compound  space group  system  functional  remark  result
rhombohedral (R3m) InGaZnO4 in which 4% of the In is replaced by W ([W] = 4.9×10²⁰ cm⁻³)  -  Ga and Zn on distinct layers, neutral supercell dopants, host r2SCAN lattice constants, 3m site symmetry, SOC neglected  DFT (r2SCAN)  not checked against measurements; dopant states pin the Fermi level, so the carrier count is an estimate  mean energy of the lowest majority-spin W d level in the conduction band (above the valence band edge) 2.01 eV; bottom of the lowest majority-spin W d level in the conduction band (above the valence band edge) 1.98 eV; top of the lowest majority-spin W d level in the conduction band (above the valence band edge) 2.07 eV; filling of the lowest majority-spin W d level in the conduction band 100 %; share on W of the lowest majority-spin W d level in the conduction band 71 %
cadmium substituting for zinc at the 180-degree domain wall on (21-30) in wurtzite ZnO  -  IDB* domain wall, kink-to-kink distance 2½ cells, step carried by the kinks already present, charge state q = 0, planar defect density of 1 per 89 Å² of wall  r²SCAN+rVV10  not checked against measurements  binding energy to the wall (positive if they attract) 0.040 eV; size of its energy difference between the two domains 0.000 eV
amorphous In2O3 network  -  reaction In-O + H2S → In-SH + H-O of one molecule with one In-O bond, for one 2.1 Å bond chosen as representative, with 5 O around the In under attack and 4 In around the leaving O, at 99°, 106° and 126° to the bond  r²SCAN+rVV10  this method missed its lab check on reaction energies; a learned potential made the glass; other bonds change too; the search is unsure in glasses with a metal; includes a lasting rearrangement of the glass  free energy of reaction (each gas at 1 bar, 25 °C) 3.38 eV; free energy of reaction (each gas at 1 bar, 400 °C) 4.06 eV; free energy of reaction (each gas at 1 bar, 900 °C) 4.93 eV
amorphous SiO2 bearing 1.4 free OH groups per nm²  -  ligand transfer O* + GeF4 → O-GeF3* + F*, which hands F to a top Si atom (originally bonded to 4 O), periodic surface cell, 1.45 nm² in area  transition-state theory on RPBE//r²SCAN+rVV10  not checked against measurements; a higher saddle may lie on the way; one patch of a glass that a learned potential made; the saddle covers only a later part of the step; the site is in a strained three-membered ring; the surface is metastable, as it has a lower form  log10 of the rate of crossing the barrier in s⁻¹ (from the gas at 1 Torr, per free site, 150 °C) -12.8; log10 of the rate of crossing the barrier in s⁻¹ (from the gas at 1 Torr, per free site, 250 °C) -10.2; log10 of the rate of crossing the barrier in s⁻¹ (from the gas at 1 Torr, per free site, 350 °C) -8.4
Ru(0001)-p(2×2)-O (θ = 1/4, hcp sites)  -  Si atom (in Cl3Si; bonded to 3 Cl, and to 2 Ru of the surface) of the adsorbed product of the step Si2Cl6 → SiCl3* + SiCl3* (SiCl3 = trichlorosilyl), adsorption density 0.99 nm⁻²  r²SCAN ΔSCF on r²SCAN+rVV10 geometries  not checked against measurements; the product may have lower forms  core-level Si 2p3/2 binding-energy shift (relative to Si bonded to 3 Cl and Si in gaseous Si2Cl6, after adding the adsorbate-free surface's work function) -2.32 eV; initial-state part of the Si 2p3/2 shift (relative to Si bonded to 3 Cl and Si in gaseous Si2Cl6, after adding the adsorbate-free surface's work function) 0.10 eV; final-state (screening) part of the Si 2p3/2 shift (relative to Si bonded to 3 Cl and Si in gaseous Si2Cl6, after adding the adsorbate-free surface's work function) -2.42 eV
β-gallia  -  manganese at the gallium position, octahedrally coordinated Ga site, +1 charge state, spin with 3 unpaired electrons, without carrier scattering, 1e20 cm⁻³ defects  r²SCAN + T-matrix and Boltzmann transport  this method missed its lab check on dopants that give free carriers; the defect's scattering is probably a little low; leaves out scattering by the defect's spin or reorientation  mean phonon-defect scattering rate (1.5 THz) 0.36 ns⁻¹; mean phonon-defect scattering rate (2 THz) 1.5 ns⁻¹; mean phonon-defect scattering rate (3 THz) 7.0 ns⁻¹; mean phonon-defect scattering rate (4 THz) 28 ns⁻¹; mean phonon-defect scattering rate (6 THz) 37 ns⁻¹
amorphous Ga-Zn-O with Ga:Zn = 1:2  -  Zn atom (bonded to 4 O; 3.17 Å from the defect) at an O vacancy (charge +2; the missing O was bonded to 1 Ga and 3 Zn; nearest metals Ga at 2.1 Å, Zn at 2.3 Å, Zn at 2.4 Å, Zn at 2.5 Å and Zn at 3.2 Å)  HSE06 on r²SCAN geometries  such values missed their lab check; a learned potential made the glass  quadrupole coupling C_Q of ⁶⁷Zn -17.4 MHz
H-terminated Si(100)-(2×1) (one H per dimer atom)  -  etch step (*Si)2(*SiH)Si• + SF4(g) → (*Si)2(*SiH)SiF + SF3(g) (the dangling bond taking F from SF4), simulation box with 1.18 nm² in-plane area  RPBE//r²SCAN+rVV10  r2SCAN+rVV10 missed its lab check on barriers; semilocal DFT tends to lower or remove radicals' barriers  activation barrier (from the adsorbed state) 0.44 eV; transition-state energy (relative to the separated reactants) 0.45 eV; reverse barrier (from the adsorbed products) 1.53 eV
substitutional Mn on the Ni site at the Σ3 (111)[1-10] symmetric tilt grain boundary in NiSi2 (fluorite structure)  -  one impurity atom per 0.88 nm²  RPBE  not checked against measurements  Rice-Wang change in the work of separation per solute atom (negative if embrittling) (solute at its most stable site on either fracture surface) -1.00 eV
cubic diamond (carbon)  -  single vacancy complexed with a single vacancy, spin-polarized, total moment 1 μB at charge state +1 and 2 μB at charge state 0  HISS  the spin is unsure; such values missed their lab check  vertical emission energy if radiative (electron capture at charge +1) 5.02 eV; vertical photoionization energy (electron release from charge 0) 5.24 eV; vertical emission energy if radiative (hole capture at charge 0) 0.78 eV; vertical photoionization energy (hole release from charge +1) 1.00 eV
gallium(III) phosphide (GaP)  F-43m  primary Ga recoil, primary knock-on atom with 4 bonds to P, initial kinetic energy 35.7 eV, directed along [1 1 0.17], 28° from head-on with a bonded neighbor, aimed 0.5 Å wide of the Ga atom 3.8 Å ahead, one 144-atom simulation at 0 K  r²SCAN molecular dynamics  -  kinetic energy of the struck atom (at 5.7 fs) 33.35 eV; kinetic energy of the struck atom (at 8.06 fs) 30.49 eV; kinetic energy of the struck atom (at 11.87 fs) 24.47 eV; kinetic energy of the struck atom (at 17.62 fs) 19.45 eV; kinetic energy of the struck atom (at 26.13 fs) 14.50 eV; kinetic energy of the struck atom (at 38.09 fs) 4.68 eV
(-111) face of β-ZrF4  -  ligand transfer F* + HCOOH → HCOO* + HF, which hands HCOO to a top Zr atom (originally bonded to 6 F), periodic surface cell, 1.80 nm² in area  RPBE//r²SCAN+rVV10  r2SCAN+rVV10 missed its lab check on barriers; the barrier may be largely the molecule's release from another site; the product has a lower form; the saddle may be that of another motion  overall barrier (largest rise from any state to a later one, desorption included) 1.10 eV